{"formula": "CoNiBe6", "sg": "P4/mmm", "xc": "r2SCAN meta-GGA", "volume [Å³/atom]": 8.3}
{"formula": "Hf2CI2", "sg": "P-3m1, no. 164", "xc": "r2SCAN meta-GGA", "volume [Å³/atom]": 23.1}
{"formula": "Ca2Ge3F15", "sg": "P1", "xc": "r²SCAN+rVV10", "volume [Å³/atom]": 13.2}
{"formula": "TlBiZr2Se6", "sg": "R-3, no. 148", "xc": "r2SCAN meta-GGA", "volume [Å³/atom]": 33.5}
{"formula": "CrMoO3", "sg": "R-3", "xc": "r²SCAN+U", "volume [Å³/atom]": 10.8}
{"formula": "ZnInGaGeAs4", "sg": "I-4, no. 82", "xc": "HSE06 hybrid DFT", "volume [Å³/atom]": 24.1}
{"formula": "MgGe3N4", "sg": "P2_12_12_1, no. 19", "xc": "r²SCAN+rVV10", "volume [Å³/atom]": 12.6}
{"formula": "HfNb2S9", "sg": "P21/m", "xc": "rVV10", "volume [Å³/atom]": 19.4}
{"formula": "Ti8N7", "sg": "Fmmm, no. 69", "xc": "r2SCAN meta-GGA", "volume [Å³/atom]": 10.1}
{"formula": "B3O3N", "sg": "R32", "xc": "HSE06 hybrid DFT", "volume [Å³/atom]": 21.9}
{"formula": "MgZr2N3", "sg": "Pnma, no. 62", "xc": "r2SCAN meta-GGA", "volume [Å³/atom]": 11.6}
{"formula": "Mo3O7F2", "sg": "Amm2", "xc": "DFT (PBEsol)", "volume [Å³/atom]": 14.0}